Simulation summary

formula; symmetry; system; experiment; functional; result
LaMgPO; R-3m; -; -; r2SCAN; hole eff. mass (directional harmonic avg.) 0.718 m_e
Fe3Sn; P63/mmc; on the lattice of Fe3Ga; unstrained Fe3Sn (D0_19, P63/mmc): ordered moment 2.27 μB (for Fe, 77 K); MS-PBEl; "DOS within ~0.2 eV of EF 0.468 states/eV per atom; spin polarization near the Fermi level -11.59 %; highest spin magnetic moment among all atomic sites 2.149 Bohr magnetons"